Calculated properties

Compound & Symmetry & System & Functional & Calculated band gap [eV] \\
\hline
monoclinic Ag$_2$CdGeSe$_2$Te$_2$ & C2 & -1% strain applied along the [010] axis & hybrid DFT (HSE06) & 0.72 \\
hexagonal YHBrI & P6$_3$mc & - & DD-PBE0 & 4.60 \\